Computed values

2H-MoTe<sub>2</sub> (No. 194), titanium in an interstitial position
functional: r2SCAN+rVV10 with HSE06 band edges
remark: a lower state may be missing; such peaks were too low in GaN
free-to-bound emission peak (radiative hole capture, initial q = +1): 0.70 eV

zinc-blende ZnS (F-43m), Ge on S's site
functional: r2SCAN with HSE06 band edges
remark: may be too deep; such peaks were too low in GaN
luminescence peak if a centre of charge +1 captures an electron radiatively: 1.65 eV

Al<sub>3</sub>YN<sub>4</sub> (No. 8), silver substituting for yttrium, ordered phase of the alloy
functional: r2SCAN with HSE06 band edges
remark: such peaks were too low in GaN
luminescence peak if a centre of charge 0 captures an electron radiatively: 1.60 eV

tetragonal TiPbO<sub>3</sub> (No. 99), palladium in an interstitial position
functional: r2SCAN with HSE06 band edges
remark: a lower state may be missing; a charge may not be stable; such peaks were too low in GaN
free-to-bound emission peak (radiative hole capture, initial q = +1): 1.00 eV

inverse spinel SnZn<sub>2</sub>O<sub>4</sub> (No. 91), molybdenum substituting for zinc, 4a site, CN = 6 (O), d<sub>avg</sub> = 2.13 Å
functional: r2SCAN with HSE06 band edges
remark: a lower state may be missing; an unsure finite-size correction; such peaks were too low in GaN
luminescence peak if a centre of charge +3 captures an electron radiatively: 0.87 eV

CdI2-type HfS<sub>2</sub>, bismuth substituting for sulfur
functional: r2SCAN+rVV10 with HSE06 band edges
remark: a charge may not be stable; such peaks were too low in GaN; this method missed its lab check on levels
free-to-bound emission peak (radiative hole capture, initial q = -1): 0.93 eV

cristobalite-like GeSe<sub>2</sub> (No. 122), nitrogen in an interstitial position
functional: r2SCAN+rVV10 with HSE06 band edges
remark: a lower state may be missing; such peaks were too low in GaN
free-to-bound emission peak (radiative hole capture, initial q = -1): 0.55 eV

Si<sub>2</sub>CN<sub>4</sub> (No. 41), manganese in an interstitial position
functional: r2SCAN with HSE06 band edges
remark: a lower state may be missing; such peaks were too low in GaN
free-to-bound emission peak (radiative hole capture, initial q = 0): 1.28 eV

ordered Ga<sub>0.875</sub>Al<sub>0.125</sub>As (No. 216), platinum substituting for gallium, ordered alloy, Wyckoff position 4a, coordinated by 4 As at an average distance of 2.46 Å
functional: r2SCAN with HSE06 band edges
remark: such peaks were too low in GaN
free-to-bound emission peak (radiative hole capture, initial q = -1): 0.75 eV

ordered Mg<sub>0.75</sub>Cd<sub>0.25</sub>Te (No. 215), silver in an interstitial position, ordered phase of the alloy
functional: r2SCAN+rVV10 with HSE06 band edges
remark: a lower state may be missing; the guest may have taken a host atom's site; such peaks were too low in GaN
free-to-bound emission peak (radiative hole capture, initial q = -1): 1.85 eV

CaF<sub>2</sub> (No. 225), lead substituting for calcium
functional: r2SCAN with HSE06 band edges
remark: a charge may not be stable; such peaks were too low in GaN
luminescence peak if a centre of charge +1 captures an electron radiatively: 5.02 eV

zircon (ZrSiO<sub>4</sub>), ruthenium substituting for silicon
functional: r2SCAN with HSE06 band edges
remark: such peaks were too low in GaN
luminescence peak if a centre of charge +1 captures an electron radiatively: 2.98 eV